| formula | case | method | remark | mean ICOHP of the intact back bonds to Au before the modification (surface Au bonded to 1 S of the added atoms) [eV] | mean ICOHP of the intact back bonds to Au after the modification (surface Au bonded to 1 S of the added atoms) [eV] |
|---|---|---|---|---|---|
| S adsorbed on clean Au(100), coverage 8.9 nm⁻² | 1.34 nm² cell | r2SCAN+rVV10 | a rebuilt layer, which a real surface needn't reach; from a provisional projection | -0.67 | -0.63 |